Calculations on the reaction O-H* + Si2H6 → O-SiH3* + SiH4 on amorphous SiO2 with 4.1 OH per nm² (1.45 nm² cell, gas at 10 Pa) with transition-state theory on ωB97M-V//r2SCAN+rVV10 (remark: r2SCAN+rVV10 missed its lab check on sticking probabilities; a higher saddle may lie on the way; an unconfirmed saddle; one patch of a glass that a learned potential made; the slab has a lower form; with estimated vibrations) yield a log10 of the net rate per site in s⁻¹, ignoring competing reactions (150 °C) of -16.6, a log10 of the net rate per site in s⁻¹, ignoring competing reactions (250 °C) of -13.4, a log10 of the net rate per site in s⁻¹, ignoring competing reactions (350 °C) of -11.2 and a log10 of the net rate per site in s⁻¹, ignoring competing reactions (450 °C) of -9.5.

With transition-state theory on optB88-vdW//r2SCAN+rVV10, we obtain for the reaction Ta(NtBu)(NMe2)3 → Ta(NtBu)(NMe2)2* + NMe2* (Ta(NtBu)(NMe2)3 = (tert-butylimido)tris(dimethylamido)tantalum) at a full inhibitor layer of aniline (bound by aniline → C6H6N* + ½ H2; 2.0 per nm²), less one molecule per cell, on bare W(110) (1.48 nm² cell, gas at 10 Pa) (remark: not checked against measurements; an unconfirmed saddle; the product can fall back, so it assumes a further step that takes 1 s; with estimated vibrations) a log10 of the net rate per site in s⁻¹, ignoring competing reactions (150 °C) of -1.2, a log10 of the net rate per site in s⁻¹, ignoring competing reactions (250 °C) of -0.8 and a log10 of the net rate per site in s⁻¹, ignoring competing reactions (350 °C) of -2.6.

With transition-state theory on HSE06-D3(BJ)//r2SCAN+rVV10, we obtain for the reaction O-H* + MoOF4 → O-MoOF3* + HF at a full inhibitor layer of bis(dimethylamino)dimethylsilane (bound by SiMe2(NMe2)2 + H* → SiC4H12N* + C2H7N; 1.8 per nm²), less one molecule per cell, on amorphous Al2O3 with 7.2 OH per nm² (1.11 nm² cell, gas at 10 Pa) (remark: not checked against measurements; its electronic state is in doubt; one patch of a glass that a learned potential made; the slab has a lower form; with estimated vibrations) a log10 of the net rate per site in s⁻¹, ignoring competing reactions (250 °C) of 4.2, a log10 of the net rate per site in s⁻¹, ignoring competing reactions (400 °C) of 4.2 and a log10 of the net rate per site in s⁻¹, ignoring competing reactions (550 °C) of 4.0.

With transition-state theory on rev-vdW-DF2//r2SCAN+rVV10, we obtain for the reaction [O]* + Mo(NMe2)4 → NMe2* + [O]Mo(NMe2)3 (Mo(NMe2)4 = tetrakis(dimethylamido)molybdenum) at a full inhibitor layer of acetic acid (bound by AcOH → C2H3O* + O* + ½ H2; 3.9 per nm²) on bare Mo(110) surface (in-plane cell area 1.54 nm², pressure of the gas 10 Pa) (remark: not checked against measurements; from a constrained structure, not a true saddle; the adsorbed precursor is ionized, so this holds only at about one per cell; the true top may be higher; with estimated vibrations) a log10 of the net rate per site in s⁻¹, ignoring competing reactions (150 °C) of -14.2, a log10 of the net rate per site in s⁻¹, ignoring competing reactions (250 °C) of -12.5 and a log10 of the net rate per site in s⁻¹, ignoring competing reactions (350 °C) of -11.3.

With transition-state theory on HSE06-D3(BJ)//r2SCAN+rVV10, we obtain for the reaction N-H* + Ti(NMe2)4 → N-Ti(NMe2)3* + HNMe2 (Ti(NMe2)4 = tetrakis(dimethylamido)titanium) at a full inhibitor layer of acetylacetone (enol) (bound by Hacac + NH2* → C5H7O2* + NH3; 3.4 per nm²) on a-Si₃N₄ with 4.3 NH₂/nm² and 4.3 NH/nm² (in-plane cell area 1.16 nm², pressure of the gas 10 Pa) (remark: not checked against measurements; from a constrained structure, not a true saddle; its edge-sharing tetrahedra may be unusually reactive; one patch of a glass that a learned potential made; the final products' energy is unknown; the slab has a lower form; with estimated vibrations) a log10 of the net rate per site in s⁻¹, ignoring competing reactions (150 °C) of -84.0, a log10 of the net rate per site in s⁻¹, ignoring competing reactions (250 °C) of -68.7 and a log10 of the net rate per site in s⁻¹, ignoring competing reactions (350 °C) of -58.3.

With transition-state theory on r2SCAN+rVV10, we obtain for the reaction HfCl4 → HfCl3* + Cl* at a full inhibitor layer of diethyl sulfide (bound by Et2S → C4H9S* + ½ H2; 2.7 per nm²) on bare Cu(111) surface (in-plane cell area 1.48 nm², pressure of the gas 10 Pa) (remark: not checked against measurements; a higher saddle may lie on the way; the inhibitors move aside, over an unknown barrier; the product can fall back, so it assumes a further step that takes 1 s; with estimated vibrations) a log10 of the net rate per site in s⁻¹, ignoring competing reactions (150 °C) of -1.6, a log10 of the net rate per site in s⁻¹, ignoring competing reactions (250 °C) of -3.4 and a log10 of the net rate per site in s⁻¹, ignoring competing reactions (350 °C) of -4.8.

Calculations on the reaction Ru(EtCp)2 → C14H17Ru* + H* (by C-H scission, on the surface's metal atoms; Ru(EtCp)2 = bis(ethylcyclopentadienyl)ruthenium) at a full inhibitor layer of acetic acid (bound by AcOH → C2H3O2* + ½ H2; 5.6 per nm²), less one molecule per cell, on bare TiN(100) slab (in-plane cell area 1.78 nm², pressure of the gas 10 Pa) with transition-state theory on r2SCAN+rVV10 (remark: not checked against measurements; assumes that the H is carried off; its electronic state is in doubt; no saddle was found; other bonds change too; the products lie above the transition state; with estimated vibrations) yield a log10 of the net rate per site in s⁻¹, ignoring competing reactions (150 °C) of -5.3, a log10 of the net rate per site in s⁻¹, ignoring competing reactions (250 °C) of -3.9 and a log10 of the net rate per site in s⁻¹, ignoring competing reactions (350 °C) of -3.4.

Calculations on the reaction Ru(EtCp)2 → C14H17Ru* + H* (by C-H scission; Ru(EtCp)2 = bis(ethylcyclopentadienyl)ruthenium) at a full inhibitor layer of diethyl disulfide (bound by Et2S2 → 2 C2H5S*; 2.5 per nm²) on bare Ru(0001) surface (in-plane cell area 1.57 nm², pressure of the gas 10 Pa) with transition-state theory on optB88-vdW//r2SCAN+rVV10 (remark: not checked against measurements; an unconfirmed saddle; assumes that the H is carried off; the inhibitors move aside, over an unknown barrier; with estimated vibrations) yield a log10 of the net rate per site in s⁻¹, ignoring competing reactions (150 °C) of -0.9, a log10 of the net rate per site in s⁻¹, ignoring competing reactions (250 °C) of -1.0 and a log10 of the net rate per site in s⁻¹, ignoring competing reactions (350 °C) of -1.1.

Calculations on the reaction [C4H9O3P]H* + MoCl5 → [C4H9O3P]MoCl4* + HCl at a full inhibitor layer of butylphosphonic acid (bound by BuPO3H2 + OH* → PC4H10O3* + H2O; 3.4 per nm²) on amorphous TiO₂ with 4.1×10¹⁴ OH/cm² (in-plane cell area 1.46 nm², pressure of the gas 10 Pa) with transition-state theory on rev-vdW-DF2//r2SCAN+rVV10 (remark: not checked against measurements; from a constrained structure, not a true saddle; one patch of a glass that a learned potential made; the products lie above the transition state; with estimated vibrations) yield a log10 of the net rate per site in s⁻¹, ignoring competing reactions (250 °C) of -1.5, a log10 of the net rate per site in s⁻¹, ignoring competing reactions (400 °C) of -1.0 and a log10 of the net rate per site in s⁻¹, ignoring competing reactions (550 °C) of -1.0.